Computed values

gamma′-Fe4N in Pm-3m; r2SCAN; E_form -0.06 eV per atom [measured: formation enthalpy -2.6 kcal/mol (298 K)]
rubidium beryllium fluoride (RbBe2F5) in P31m; PBEsol; E_form -3.17 eV per atom